DFT results

barium strontium oxide (BaSrO4) (Pmn21), (100) slab, 10.1 Å film
functional: PBE+D3(BJ)
EA: 1.00 eV

AlGa2N3 (Fmm2), sheet, 3 layers
functional: r²SCAN
EA: 3.15 eV

monoclinic zirconia (P21/c), (001) slab, 10.6 Å film
functional: HSEsol
remark: doubtful: the cells may differ in a second way, such as a distortion that only some of them made, so their differences needn't come from the stated change
EA: 2.81 eV
experiment: ZrO2 (phase not stated): electron affinity = 2.4 eV

gallium(II) sulfide, atomically thin sheet
functional: PBE
EA: 3.82 eV

Sn2SSe (Pmn21), (100) slab, 4.1 Å film
functional: HSE06
EA: 3.88 eV

Ge5Si (Imm2), (010) slab, 12.1 Å film, hydrogen-capped
functional: r²SCAN
EA: 3.39 eV

carbon (Fd-3m), (110) slab, 5.0 Å film, hydrogen-capped
functional: PBE+D3(BJ)
EA: 1.17 eV

hafnium titanium selenide (Hf2TiSe6) (C2/m), atomically thin sheet, 2 layers
functional: optB88-vdW
EA: 5.51 eV

TeO2 (P43212), (001) surface, 9.3 Å film
functional: HSE06@PBE
EA: 2.49 eV

Al2PAs (R3m), (11-20) slab, 6.0 Å film
functional: LDA
EA: 5.31 eV

tin zirconium fluoride (SnZrF6) (P2/c), atomically thin sheet, 2 layers
functional: LDA
EA: 2.56 eV

wurtzite magnesium oxide, (11-20) slab, 8.3 Å film
functional: LDA
EA: 2.96 eV
experiment: MgO (rocksalt, Fm-3m): electron affinity = 0.85 eV (300 K)

cadmium zinc selenide (CdZn4Se5) (I-4m2), (100) slab, 8.1 Å film
functional: PBEsol
EA: 3.97 eV

CaF2, (010) film, about 7 Å thick
functional: PBE
EA: 1.22 eV

MgCd2SeTe2 (P3m1), (11-20) slab, 9.1 Å film
functional: HSE06@PBE
EA: 3.84 eV

alumina (R-3), (11-20) slab, 9.7 Å film
functional: HSE06@PBE
EA: 3.28 eV
experiment: Al2O3 (phase not stated): electron affinity = 1 eV